First-principles data

LDA gives Al,Y-codoped polar orthorhombic (Pca2_1) ZrO₂ with Al on 3.12% and Y on 3.12% of the cation sites and compensating vacancies on 1.56% of the O sites (0 GPa, Zr₃₀AlYO₆₃ quasirandom supercell, single configuration) (remark: not checked against measurements) an average high-frequency dielectric constant ε∞ of 5.36.
r²SCAN predicts that aluminum-doped tetragonal HfO₂ (P42/nmc), 6.25% of cation sites, with O vacancies on 1.56% (compensating) plus 1.56% (uncompensated) of O sites (0 GPa, Hf₃₀Al₂O₆₂ quasirandom supercell, single configuration) (remark: not checked against measurements; the tetragonal cell is distorted, and is tetragonal only on average; the cell is held, and may deform if free) has an average high-frequency dielectric constant ε∞ of 4.76.
HSE gives polar Pca2₁ HfO₂ with cation-site fractions of 6.25% Gd and 6.25% Ta (0 GPa, Hf₂₈Gd₂Ta₂O₆₄ quasirandom supercell, single configuration) (remark: not checked against measurements) an average high-frequency dielectric constant ε∞ of 4.45.
HSE predicts that Si-doped tetragonal Hf₀.₅Zr₀.₅O₂ (P42/nmc) with 9.38% of the cation sites substituted (0 GPa, Zr₁₅Hf₁₄Si₃O₆₄ quasirandom supercell, single configuration) (remark: not checked against measurements; the tetragonal cell is distorted, and is tetragonal only on average; the cell is held, and may deform if free) has an average high-frequency dielectric constant ε∞ of 4.43.
HSE predicts that N-doped monoclinic Hf₀.₅Zr₀.₅O₂ (P21/c) with N on 6.25% of anion sites and charge-compensating vacancies on 3.12% of O sites (0 GPa, Hf₁₆Zr₁₆O₅₈N₄ quasirandom supercell, single configuration) (remark: not checked against measurements) has an average high-frequency dielectric constant ε∞ of 4.51.
r²SCAN gives t-phase HfO₂ (P42/nmc) with 6.25% Sr (cation-site basis) and 3.12% compensating O vacancies (O-site basis) (0 GPa, Hf₃₀Sr₂O₆₂ quasirandom supercell, single configuration) (remark: not checked against measurements; the tetragonal cell is distorted, and is tetragonal only on average) an average high-frequency dielectric constant ε∞ of 4.61.
LDA gives Ba-doped monoclinic HfO₂ (P21/c) with Ba on 6.25% of cation sites and charge-compensating vacancies on 3.12% of O sites (0 GPa, Hf₃₀Ba₂O₆₂ quasirandom supercell, single configuration) (remark: not checked against measurements) an average high-frequency dielectric constant ε∞ of 4.91.
r2SCAN+rVV10 gives t-phase Hf₀.₇₅Zr₀.₂₅O₂ (P42/nmc) with 3.12% Sr (cation-site basis) and 1.56% compensating O vacancies (O-site basis) (0 GPa, Hf₂₃Zr₈SrO₆₃ quasirandom supercell, single configuration) (remark: not checked against measurements; the tetragonal cell is distorted, and is tetragonal only on average) an average high-frequency dielectric constant ε∞ of 4.80.